{"formula": "CrB-type NiB", "case": "nickel-site arsenic, 1 in 12", "xc": "DFT-HSE06", "electronic DOS in a window of about ±0.4 eV centered on the Fermi energy [states/eV per atom]": 0.274}
{"formula": "Pd₂AgSn", "sg": "P4/mmm, no. 123", "case": "palladium-site gold, 1 in 16", "xc": "SCAN+rVV10", "electronic DOS in a window of about ±0.4 eV centered on the Fermi energy [states/eV per atom]": 0.448}
{"formula": "MgS₂C₂O₆F₆", "sg": "R3̄, no. 148", "xc": "SevenNet-l3i5+D3(BJ) (machine-learned potential)", "remark": "without LO-TO splitting", "highest phonon wavenumber at q = 0 (without LO–TO splitting) [cm^-1]": 1182}
{"formula": "TiVO₃", "sg": "R3c, no. 161", "case": "neutral titanium monovacancy, 40-atom cell, from the pure elements", "xc": "DFT-r2SCAN", "ΔE_f [eV]": 4.81}
{"formula": "Au₄Zn₃In", "sg": "Pmma, no. 51", "case": "indium-site cadmium, 1 in 4", "xc": "DFT-HSE06", "ΔE_sub [eV]": -0.21}
{"formula": "MnCo₂Ni₂Pt₃", "sg": "Cm, no. 8", "xc": "MGGAC", "electronic DOS in a window of about ±0.4 eV centered on the Fermi energy [states/eV per atom]": 0.643, "spin polarisation in the vicinity of the Fermi level [%]": -51.66, "maximum local spin moment [μ_B]": 3.952}
{"formula": "Sc2TiGa9", "sg": "P4/mmm", "case": "neutral Ti-on-Ga antisite (site 3 of 4), 24-atom cell, from the pure elements", "xc": "DFT-HSE06", "remark": "doubtful: it includes the strain energy of another functional's geometry", "ΔE_f [eV]": 0.39}
{"formula": "CdZn2Se2Te", "sg": "P3m1", "case": "(11-20) surface, 6.3 Å film", "xc": "DFT-HSE06", "surface energy γ [J/m²]": 0.31}
{"formula": "Ca₃Pd₉B₂Ge", "sg": "P3̄, no. 147", "case": "calcium-site scandium (12-fold site), 1 in 9", "xc": "SOGGA", "remark": "doubtful: it includes the strain energy of another functional's geometry", "ΔE_sub [eV]": -0.94}
{"formula": "Nb₃CN₂", "sg": "R32, no. 155", "case": "neutral niobium monovacancy (site 1 of 2), 48-atom cell, from the pure elements", "xc": "DFT-r2SCAN", "ΔE_f [eV]": 3.45}
{"formula": "Cs₂NbBr₂I₄", "sg": "I4/mmm, no. 139", "case": "neutral niobium monovacancy, 36-atom cell", "xc": "DFT-r2SCAN", "avg. 1NN radial relaxation around the defect (+ outward, − inward) [Å]": 0.427, "greatest distance moved by any host atom [Å]": 0.727}
{"formula": "CaTiF₆", "sg": "Fm3̄m, no. 225", "case": "(001) surface, 4.1 Å film", "xc": "DFT-HSE06", "ionization potential [eV]": 10.55}
{"formula": "Ni₃Al₈", "sg": "C2/m, no. 12", "xc": "DFT-r2SCAN", "electronic DOS in a window of about ±0.4 eV centered on the Fermi energy [states/eV per atom]": 0.461}
{"formula": "Na₃MoCl₆", "sg": "P3̄1c, no. 163", "case": "molybdenum-site chromium, 1 in 4", "xc": "DFT (LDA)", "remark": "doubtful: it includes the strain energy of another functional's geometry", "ΔE_sub [eV]": -1.09}
{"formula": "Ga6PAs2Sb3", "sg": "Cm", "xc": "MACE-MPA-0 (machine-learned potential)", "B_0 [GPa]": 53}
{"formula": "Ti₆MoWSi₈", "sg": "Cmmm, no. 65", "xc": "DFT-r2SCAN", "average distance d_avg from W to the 12 nearest atoms [Å]": 2.753}
{"formula": "LiAlSi₂O₆", "sg": "C222, no. 21", "case": "aluminum-site germanium, 1 in 4", "xc": "LAK", "remark": "doubtful: it includes the strain energy of another functional's geometry", "ΔE_sub [eV]": 6.55}
{"formula": "Cs₂SnSb₂", "sg": "C2/c, no. 15", "case": "antimony-site silicon, 1 in 12", "xc": "r2SCAN0", "calculated maximum gap around the Fermi energy [eV]": 1.845, "calculated HOMO-LUMO gap [eV]": 1.845, "total spin moment per cell [μ_B]": 1, "maximum local spin moment [μ_B]": 0.384}
{"formula": "ZrBi", "sg": "P4/nmm, no. 129", "case": "(001) surface, 12.5 Å film", "xc": "DFT (LDA)", "remark": "doubtful: it includes the strain energy of another functional's geometry", "surface energy γ [J/m²]": 0.40}
{"formula": "CsMnCl₃", "sg": "Pm3̄m, no. 221", "case": "manganese-site bismuth, 1 in 8", "xc": "r2SCAN+rVV10", "calculated maximum gap around the Fermi energy [eV]": 2.121, "calculated HOMO-LUMO gap [eV]": 0.000}
{"formula": "Ba₂Au₂SnAs", "sg": "P6̄m2, no. 187", "case": "neutral gold monovacancy (next to 3 As), 24-atom cell, from the pure elements", "xc": "WC", "remark": "doubtful: it includes the strain energy of another functional's geometry", "ΔE_f [eV]": 1.01}
{"formula": "Mg₃Cd₄ZnO₈", "sg": "Pmm2, no. 25", "case": "neutral cadmium monovacancy (site 2 of 3), 32-atom cell", "xc": "DFT-PBEsol", "remark": "doubtful: the moment doesn't fit the electron count, so bands are partly filled on this k-mesh", "total spin moment per cell [μ_B]": 1.747, "maximum local spin moment [μ_B]": 0.224}
{"formula": "Nb₆InS₈", "sg": "P3, no. 143", "case": "sulfur-site selenium (site 4 of 4), 12.5% Se", "xc": "DFT (LDA)", "electronic DOS in a window of about ±0.4 eV centered on the Fermi energy [states/eV per atom]": 0.369}
{"formula": "Mo₂CrPtN", "sg": "P4/mmm, no. 123", "case": "neutral molybdenum monovacancy, 30-atom cell, from the pure elements", "xc": "SOGGA11", "remark": "doubtful: it includes the strain energy of another functional's geometry", "ΔE_f [eV]": 1.63}
{"formula": "V₃Mo₈", "sg": "C2/m, no. 12", "case": "vanadium-site chromium (site 2 of 2), 1 in 9", "xc": "SOGGA11", "electronic DOS in a window of about ±0.4 eV centered on the Fermi energy [states/eV per atom]": 0.606}
{"formula": "BaCu₂Al₃", "sg": "P6/mmm, no. 191", "case": "copper-site palladium, 1 in 12", "xc": "SG4", "electronic DOS in a window of about ±0.4 eV centered on the Fermi energy [states/eV per atom]": 0.384}
{"formula": "inverse spinel NiMn₂O₄", "sg": "Imma, no. 74", "case": "neutral oxygen monovacancy (next to 3 Mn and 1 Ni), 28-atom cell", "xc": "DFT-r2SCAN", "total spin moment per cell [μ_B]": 2, "maximum local spin moment [μ_B]": 4.289}
{"formula": "CsCl-type RhAl", "xc": "DFT-r2SCAN", "electronic DOS in a window of about ±0.4 eV centered on the Fermi energy [states/eV per atom]": 0.322}
{"formula": "Na₂Nb₂Se₃S", "sg": "P3m1, no. 156", "case": "(112̄0) surface, 3.5 Å film", "xc": "WC", "calculated band gap E_g [eV]": 0.00}
{"formula": "Sn₂SSe", "sg": "Pmc2₁, no. 26", "case": "2D slab, 1 layer", "xc": "HSE06@PBE", "ionization potential [eV]": 4.84}
{"formula": "MoPd₈", "sg": "I4/mmm, no. 139", "case": "(100) surface, 8.2 Å film", "xc": "TM", "electronic DOS in a window of about ±0.2 eV centered on the Fermi energy [states/eV per atom]": 1.224}
{"formula": "Sc3PtZn3Si2", "sg": "P-62m", "xc": "DFT-r2SCAN", "average volume per atom [Å³ per atom]": 16.8}